Task: estimate the r2SCAN meta-GGA result for the (10-11) surface plane of NiAuBi2 (P-3m1, trigonal) (terminated by half a layer of Ni, with Bi beneath).
Answer: surface energy 0.68 J/m²